HSE06 gives a (010) slab of Ga4NP2As (space group Cm) (film thickness 9.3 Å) an electron affinity of 3.91 eV.
HLE16 gives a neutral F interstitial in RuGaF6 (space group R-3) (32-atom cell) (remark: doubtful) a calculated widest gap near the Fermi level of 0.440 eV.
LAK predicts that a freestanding sheet of BiSb3Se4Te2 has an electron affinity of 4.56 eV.
HSE06 gives the (100) surface of AgBiSF2 (space group Cmcm) (3.8 Å film) an ionization potential of 6.99 eV.